First-principles data

Compound & Space group & System & Functional & Heat of formation [eV atom⁻¹] \\
\hline
TiAu4 & I4/m & - & PET-OMAD-S (machine-learned potential) & -0.34 \\
Zn2Rh4HfLi & No. 123 & - & PET-MAD-S 1.6 (machine-learned potential) & -0.62 \\
La2NiLiGe4 & Amm2 & - & DFT-PBEsol & -0.76 \\
Ta3NbMo2 & I4/mmm & I4/mmm order with 56% unlike pairs & DFT-PBEsol & -0.12 \\